- WMo3N2 (Imm2), +3% biaxial strain in the (001) plane, other dimensions held: PET-OMat-S (machine-learned potential) strain energy 46.16 meV/atom, mean biaxial stress (tension positive) 18.59 GPa